| Crystal | System | Method | Remark | Average length of the bonds undergoing the stretching vibration [angstrom] |
|---|---|---|---|---|
| (101) surface of α-cristobalite SiO₂ with 4.9 Q³ silanols/nm² | band of the O-H stretch of hydrogen-bonded OH bonded to Si (2 modes per cell) at the reacting site after the step O-MoCl4* + N2H4 → O-MoCl3(NHNH2)* + HCl (earlier: MoCl5 binds at O-H and loses Cl as HCl), lateral cell size 1.6 nm² | rev-vdW-DF2 | the product may have lower forms | 0.985 |
| β-Si₃N₄(0001) covered with NH₂ (6.0 nm⁻²) and NH (6.0 nm⁻²) | band of the C-C stretch of CH3 bonded to C (mixed with the C-C stretch of C bonded to three C and Ru; the lower in wavenumber of 2 such; one mode per cell) at the reacting site after the step Ru(dmbd)(CO)3 → Ru(dmbd)(CO)2* + CO (dmbd = 2,3-dimethylbutadiene), lateral cell size 1.5 nm² | PBEsol | the product may have lower forms | 1.496 |